Simulation summary

Compound & Symmetry & Functional & Result \\
\hline
V2RuN & R3m, #160 & DFT-r2SCAN & average net Bader charge per V atom 1.26 e; average net Bader charge per Ru atom -0.82 e; average net Bader charge per N atom -1.71 e \\
LaNiGa2 & Cmmm, #65 & DFT-r2SCAN & average net Bader charge per La atom 1.48 e; average net Bader charge per Ni atom -0.64 e; average net Bader charge per Ga atom -0.42 e \\
YMgPtAg & F-43m & DFT-r2SCAN & average net Bader charge per Y atom 1.73 e; average net Bader charge per Mg atom 1.55 e; average net Bader charge per Pt atom -2.20 e; average net Bader charge per Ag atom -1.07 e \\
Ba2Au7Sn & P-4m2 & DFT-r2SCAN & average net Bader charge per Ba atom 1.41 e; average net Bader charge per Au atom -0.48 e; average net Bader charge per Sn atom 0.51 e \\